Calculated properties

[DFT-PBEsol] IrCo6 (P-6m2), Mn substituting for Ir, 16.7% Mn (remark: doubtful): density of states within about 0.4 eV of the Fermi energy = 1.087 states/eV per atom, spin polarisation near the Fermi level = -27.04 %, maximum local spin moment = 1.671 Bohr magnetons